With DFT (r2SCAN), we obtain for HfZrTa2O8 [Pm] (-3% uniaxial strain along [100]) a longest distance from Hf to its first shell of neighbours of 2.209 Å and a mean transverse strain of 1.048 %.